According to r²SCAN, tetragonal LaRu4P4 (space group P4/mmm, #123) has a mean interband ε2 from 800 to 2500 nm of 25. At the r²SCAN level, tetragonal BaPtGa6 (space group P4/mmm, #123) shows a nearest neighbours (Ga–Ga) of 2.57 Å, a nearest neighbours (Pt–Ga) of 2.60 Å and a nearest neighbours (Ba–Ga) of 3.41 Å. At the r²SCAN level, cubic La4MnGa12 (space group Im-3m, #229) shows a computed band gap of 0.00 eV. According to r²SCAN, tetragonal Sr4AuIn3 (space group P4/mmm, #123) has a unscreened plasma energy of free electrons of 4.76 eV, a least unscreened plasma energy over polarisations of 4.02 eV, a lowest plasmon of 10.18 eV, a plasmonic quality −ε1/ε2 at 633 nm of 0.79, a sunlight absorbed by an opaque piece of 33 % and a daylight through a 10 nm film of 44 %.